Simulation summary

A surface Al atom (bonded to 9 Al, and to Ti of the adsorbate; level with the adsorbate-free surface's top heavy atom; one of 2 alike) beside intact adsorbed TiCl4 on pristine Al(111) (adsorbed at an areal density of 0.91/nm²) was studied in r2SCAN+rVV10, where its shortest Al–Al bond length equals 2.79 Å, its upper end of the Al–Al bond-length range equals 2.94 Å and its Al–Ti bond length to the adsorbate equals 2.72 Å.